Computed values

[PBEsol] rock-salt YbSe (space group Fm-3m), +1% biaxial strain in the (001) plane: frequency of the lowest Γ-point optical mode (negative values denote imaginary frequencies) = 127.6 1/cm, mean high-frequency relative permittivity = 6.083, directionally averaged long-wavelength refractive index = 2.466, optical birefringence (extraordinary minus ordinary) = 0.008
[PET-OMat-S (machine-learned potential)] TiV2WN4 (space group Pmm2), -1.6% biaxial strain in the (001) plane: mean atomic volume = 9 Å^3/atom